DFT results

VNiSi (Pnma)
functional: HSE06
ΔE_f: -0.63 eV/atom

BaAs2H8 (C2/m)
functional: PET-MAD-S 1.6+D3(BJ) (machine-learned potential)
remark: doubtful: it relaxed to a cell whose proportions differ from the given one's by over 8%
mean atomic volume: 15.7 Å3/atom

TiPdHg2 (P4/mmm)
functional: PBEsol
remark: not the ground state; doubtful
average Fermi velocity: 2.984 10⁵ m/s

monoclinic C4H4I2HgN2 (C2/c, #15), with the lattice vectors of C4H4Br2HgN2
functional: r2SCAN+D3(BJ)
electron effective mass m*: 1.32 m0

monoclinic SnMnNa2O4 (P2/m, #10), AFM stacking of FM (010) layers
functional: HSE06
maximum atom-resolved spin moment: 4.563 μ_B

monoclinic GaSbSe (Cm, #8)
functional: TM
theoretical smallest direct gap: 1.533 eV

tetragonal AlCrLa2O6 (P4/mmm, #123), with the lattice vectors of Ac2CrAlO6
functional: M05-2X
maximum atom-resolved spin moment: 2.827 μ_B

orthorhombic SbGaNAs (Pmm2, #25)
functional: SCAN
remark: doubtful: it includes the strain energy of another functional's geometry
ΔE_f: 0.26 eV/atom